Pca2₁ ZrO2 with 6.25% Ga on cation sites, compensated by vacancies on 1.56% of O sites, ε_biax = +2%, (111) film, one Zr30Ga2O63 SQS, monodomain, axes: 1 long, 3 along P (P = 0 in fluorite); r2SCAN (remark: not checked against measurements; the polar phase is strongly distorted); piezoelectric strain coefficient d33,f of a clamped thin film, normal to the film plane 3.33 pm/V
GaN (wurtzite), Zn content 8.33% and Hf content 8.33% of cation sites, (0001)-oriented film at 0% biaxial strain, single Ga40Zn4Hf4N48 special quasirandom structure, monodomain; r2SCAN+rVV10 (remark: this method missed its lab check); piezoelectric strain coefficient d33,f of a clamped thin film, normal to the film plane 3.55 pm/V
Pca2₁ Hf0.5Zr0.5O2 with 6.25% Sc on cation sites, compensated by vacancies on 1.56% of O sites, ε_biax = +1%, (001) film, one Hf15Zr15Sc2O63 SQS, monodomain, axes: 1 long, 3 along P (P = 0 in fluorite); r2SCAN (remark: not checked against measurements); piezoelectric strain coefficient d33,f of a clamped thin film, normal to the film plane -4.02 pm/V
lanthanum-doped wurtzite GaN (8.33% of cation sites), (0001)-oriented film at -1% biaxial strain, single Ga44La4N48 special quasirandom structure, monodomain; r2SCAN+rVV10 (remark: this method missed its lab check); piezoelectric strain coefficient d33,f of a clamped thin film, normal to the film plane 2.26 pm/V